Calculated properties

Crystal; Case; Method; EA [eV]
SnSSe; sheet, +2.25% uniaxial strain in its plane, at right angles to a shortest lattice vector; DFT-PBE; 5.40